{"compound": "Mg12In3Bi", "space_group": "P4/mmm", "method": "r²SCAN", "plasma frequency ω_p [eV]": 6.50, "rms Fermi velocity ⟨v_F²⟩^(1/2) [×10⁵ m/s]": 9.73, "bulk resistivity × electron mean free path [×10⁻¹⁶ Ω m²]": 11.9, "lowest free-carrier plasma energy [eV]": 5.62, "largest intraband plasma frequency [eV]": 6.90, "ρλ product along the best axis [×10⁻¹⁶ Ω m²]": 10.7}
{"compound": "GaIrCaSr", "space_group": "R3m", "method": "r²SCAN+rVV10", "plasma frequency ω_p [eV]": 3.46, "rms Fermi velocity ⟨v_F²⟩^(1/2) [×10⁵ m/s]": 4.73, "bulk resistivity × electron mean free path [×10⁻¹⁶ Ω m²]": 20.8, "lowest free-carrier plasma energy [eV]": 3.14, "largest intraband plasma frequency [eV]": 3.61, "ρλ product along the best axis [×10⁻¹⁶ Ω m²]": 20.1}
{"compound": "BiMnPtO6", "space_group": "P42nm", "method": "r²SCAN", "plasma frequency ω_p [eV]": 0.91, "rms Fermi velocity ⟨v_F²⟩^(1/2) [×10⁵ m/s]": 1.49, "bulk resistivity × electron mean free path [×10⁻¹⁶ Ω m²]": 101, "lowest free-carrier plasma energy [eV]": 0.65, "largest intraband plasma frequency [eV]": 1.02, "ρλ product along the best axis [×10⁻¹⁶ Ω m²]": 84.7}
{"compound": "ordered Mg0.5Zn1.5Pt", "space_group": "P6/mmm", "method": "r²SCAN", "plasma frequency ω_p [eV]": 5.25, "rms Fermi velocity ⟨v_F²⟩^(1/2) [×10⁵ m/s]": 7.14, "bulk resistivity × electron mean free path [×10⁻¹⁶ Ω m²]": 14.1, "lowest free-carrier plasma energy [eV]": 4.08, "largest intraband plasma frequency [eV]": 7.03, "ρλ product along the best axis [×10⁻¹⁶ Ω m²]": 9.48}
{"compound": "MgFeP", "space_group": "P4/nmm", "method": "r²SCAN", "plasma frequency ω_p [eV]": 0.54, "rms Fermi velocity ⟨v_F²⟩^(1/2) [×10⁵ m/s]": 2.74, "bulk resistivity × electron mean free path [×10⁻¹⁶ Ω m²]": 523, "lowest free-carrier plasma energy [eV]": 0.01, "largest intraband plasma frequency [eV]": 0.66, "ρλ product along the best axis [×10⁻¹⁶ Ω m²]": 349}
{"compound": "RhNiMg2", "space_group": "P4/mmm", "method": "r²SCAN", "plasma frequency ω_p [eV]": 5.31, "rms Fermi velocity ⟨v_F²⟩^(1/2) [×10⁵ m/s]": 6.33, "bulk resistivity × electron mean free path [×10⁻¹⁶ Ω m²]": 12.6, "lowest free-carrier plasma energy [eV]": 5.15, "largest intraband plasma frequency [eV]": 5.39, "ρλ product along the best axis [×10⁻¹⁶ Ω m²]": 11.9}
{"compound": "PdPtZn", "space_group": "I4mm", "method": "r²SCAN", "plasma frequency ω_p [eV]": 7.08, "rms Fermi velocity ⟨v_F²⟩^(1/2) [×10⁵ m/s]": 8.93, "bulk resistivity × electron mean free path [×10⁻¹⁶ Ω m²]": 8.90, "lowest free-carrier plasma energy [eV]": 6.58, "largest intraband plasma frequency [eV]": 7.31, "ρλ product along the best axis [×10⁻¹⁶ Ω m²]": 8.09}
{"compound": "SrAcPt2", "space_group": "Amm2", "method": "r²SCAN", "plasma frequency ω_p [eV]": 4.21, "rms Fermi velocity ⟨v_F²⟩^(1/2) [×10⁵ m/s]": 6.29, "bulk resistivity × electron mean free path [×10⁻¹⁶ Ω m²]": 18.3, "lowest free-carrier plasma energy [eV]": 3.85, "largest intraband plasma frequency [eV]": 4.60, "ρλ product along the best axis [×10⁻¹⁶ Ω m²]": 16.4}
{"compound": "Ru9VNb2", "space_group": "P4/mmm", "method": "r²SCAN", "plasma frequency ω_p [eV]": 6.87, "rms Fermi velocity ⟨v_F²⟩^(1/2) [×10⁵ m/s]": 4.95, "bulk resistivity × electron mean free path [×10⁻¹⁶ Ω m²]": 5.62, "lowest free-carrier plasma energy [eV]": 5.89, "largest intraband plasma frequency [eV]": 7.31, "ρλ product along the best axis [×10⁻¹⁶ Ω m²]": 5.00}
{"compound": "InCa3O", "space_group": "P63/mmc", "method": "r²SCAN", "plasma frequency ω_p [eV]": 2.45, "rms Fermi velocity ⟨v_F²⟩^(1/2) [×10⁵ m/s]": 4.04, "bulk resistivity × electron mean free path [×10⁻¹⁶ Ω m²]": 35.2, "lowest free-carrier plasma energy [eV]": 1.98, "largest intraband plasma frequency [eV]": 3.18, "ρλ product along the best axis [×10⁻¹⁶ Ω m²]": 21.4}
{"compound": "Ce2CaK3O6", "space_group": "C2/m", "method": "r²SCAN+U", "plasma frequency ω_p [eV]": 0.27, "rms Fermi velocity ⟨v_F²⟩^(1/2) [×10⁵ m/s]": 0.27, "bulk resistivity × electron mean free path [×10⁻¹⁶ Ω m²]": 190, "lowest free-carrier plasma energy [eV]": 0.07, "largest intraband plasma frequency [eV]": 0.33, "ρλ product along the best axis [×10⁻¹⁶ Ω m²]": 129}
{"compound": "IrSc2Si3", "space_group": "Cm", "method": "r²SCAN", "plasma frequency ω_p [eV]": 3.55, "rms Fermi velocity ⟨v_F²⟩^(1/2) [×10⁵ m/s]": 3.82, "bulk resistivity × electron mean free path [×10⁻¹⁶ Ω m²]": 16.2, "lowest free-carrier plasma energy [eV]": 2.97, "largest intraband plasma frequency [eV]": 4.01, "ρλ product along the best axis [×10⁻¹⁶ Ω m²]": 12.6}
{"compound": "GaMgLa2S5", "space_group": "Cmc21", "method": "r²SCAN", "plasma frequency ω_p [eV]": 2.31, "rms Fermi velocity ⟨v_F²⟩^(1/2) [×10⁵ m/s]": 4.64, "bulk resistivity × electron mean free path [×10⁻¹⁶ Ω m²]": 46.7, "lowest free-carrier plasma energy [eV]": 0.52, "largest intraband plasma frequency [eV]": 3.75, "ρλ product along the best axis [×10⁻¹⁶ Ω m²]": 18.0}
{"compound": "GaMoTaC", "space_group": "P-3m1", "method": "r²SCAN", "plasma frequency ω_p [eV]": 4.51, "rms Fermi velocity ⟨v_F²⟩^(1/2) [×10⁵ m/s]": 4.95, "bulk resistivity × electron mean free path [×10⁻¹⁶ Ω m²]": 12.8, "lowest free-carrier plasma energy [eV]": 1.77, "largest intraband plasma frequency [eV]": 5.37, "ρλ product along the best axis [×10⁻¹⁶ Ω m²]": 9.14}
{"compound": "HfTi5Ru4", "space_group": "P4/mmm", "method": "r²SCAN", "plasma frequency ω_p [eV]": 3.38, "rms Fermi velocity ⟨v_F²⟩^(1/2) [×10⁵ m/s]": 3.77, "bulk resistivity × electron mean free path [×10⁻¹⁶ Ω m²]": 18.9, "lowest free-carrier plasma energy [eV]": 2.42, "largest intraband plasma frequency [eV]": 3.76, "ρλ product along the best axis [×10⁻¹⁶ Ω m²]": 15.4}
{"compound": "Cu6La5", "space_group": "Cmmm", "method": "r²SCAN", "plasma frequency ω_p [eV]": 2.86, "rms Fermi velocity ⟨v_F²⟩^(1/2) [×10⁵ m/s]": 3.19, "bulk resistivity × electron mean free path [×10⁻¹⁶ Ω m²]": 20.9, "lowest free-carrier plasma energy [eV]": 2.24, "largest intraband plasma frequency [eV]": 3.31, "ρλ product along the best axis [×10⁻¹⁶ Ω m²]": 16.8}